First-principles data

formula, system, theory, remark, net growth per cycle of ruthenium at a deposition temperature of 100 °C [atoms/nm²]
"thermal ALD of ruthenium films on the (101̄5) surface of ruthenium by successive exposures to [Ru(η4-C4H6)(η6-C6H5Et)], O₃ and H₂", "doses: 10 Pa for 2 s then 100 Pa for 10 s then 100 Pa for 10 s, with 5 s purges, PhEt: ethylbenzene", a mean-field microkinetic model on rev-vdW-DF2 (worse than guessing on published processes), "this model missed its lab check; every site acts as a step edge in the model; the precursor already loosens a ligand as it lands; the model has no sink for the precursor's carbon, so any that stays limits growth; no growth of Ru; that may be false, as this functional puts deposition too far uphill; not yet steady; a gap in growth may be false, as a full layer can jam in the model", 0.090